First-principles data

[r2SCAN-D4//ωB97X-D3(BJ)] gaseous NiF, name: nickel monofluoride (remark: not checked against measurements; an electronic state is unsure): VIE = 9.27 eV, adiabatic IE = 9.16 eV
[B2GP-PLYP-D3(BJ)//ωB97X-D3(BJ)] gaseous Mo(PH3), name: (phosphine)molybdenum (remark: not checked against measurements; a species has a lower, rearranged form): VIE = 5.51 eV, adiabatic IE = 5.46 eV, EA (vertical) = 0.27 eV
[B2GP-PLYP-D3(BJ)//ωB97X-D3(BJ)] gaseous Se(OH)(OMe), name: hydroxo(methoxo)selenium (remark: not checked against measurements): VIE = 8.86 eV, adiabatic IE = 8.39 eV, electron affinity (adiabatic) = 0.76 eV, VDE (anion) = 2.80 eV
[PBE0-D3(BJ)//ωB97X-D3(BJ)] gaseous SbO2F, name: fluorodioxoantimony (remark: not checked against measurements): VIE = 11.84 eV, adiabatic IE = 11.39 eV, EA (vertical) = 2.09 eV, electron affinity (adiabatic) = 3.48 eV, VDE (anion) = 4.07 eV
[B2GP-PLYP-D3(BJ)//ωB97X-D3(BJ)] gaseous GaCp, name: (cyclopentadienyl)gallium (remark: not checked against measurements): VIE = 8.86 eV, adiabatic IE = 8.17 eV
[CCSD(T)//ωB97X-D3(BJ)] gaseous Co(C2H4)2, name: bis(ethylene)cobalt (remark: not checked against measurements): VIE = 6.33 eV, adiabatic IE = 6.20 eV, electron affinity (adiabatic) = 0.33 eV, VDE (anion) = 0.88 eV
[ωB97M-V//ωB97X-D3(BJ)] gaseous HfHCl, name: chlorohydridohafnium (remark: not checked against measurements; spin-contaminated): VIE = 7.68 eV, adiabatic IE = 7.27 eV, EA (vertical) = 0.72 eV, electron affinity (adiabatic) = 0.94 eV, VDE (anion) = 1.10 eV
[r2SCAN-D4//ωB97X-D3(BJ)] gaseous GaH(NH2)2, name: diamidohydridogallium (remark: this method's mean absolute error is over its lab check's limit): VIE = 8.63 eV
[B2GP-PLYP-D3(BJ)//ωB97X-D3(BJ)] gaseous 1-C4H8, name: 1-butene: VIE = 9.72 eV, adiabatic IE = 9.35 eV
[B2GP-PLYP-D3(BJ)//ωB97X-D3(BJ)] gaseous TiHCl3, name: trichlorohydridotitanium (remark: not checked against measurements): VIE = 11.85 eV, first adiabatic ionization energy (cation relaxes to a rearranged structure) = 9.19 eV, EA (vertical) = 1.84 eV, electron affinity (adiabatic) = 2.37 eV, VDE (anion) = 2.78 eV
[CCSD(T)//ωB97X-D3(BJ)] gaseous Rh(SiH3)(CO), name: carbonyl(silyl)rhodium (remark: not checked against measurements): VIE = 8.31 eV, adiabatic IE = 7.89 eV, EA (vertical) = 0.75 eV, electron affinity (adiabatic) = 1.38 eV, VDE (anion) = 2.90 eV
[B2GP-PLYP-D3(BJ)//ωB97X-D3(BJ)] gaseous SnF(OH)2, name: fluorodihydroxotin (remark: not checked against measurements): VIE = 9.60 eV, adiabatic IE = 8.69 eV, EA (vertical) = 2.60 eV, electron affinity (adiabatic) = 3.37 eV, VDE (anion) = 3.96 eV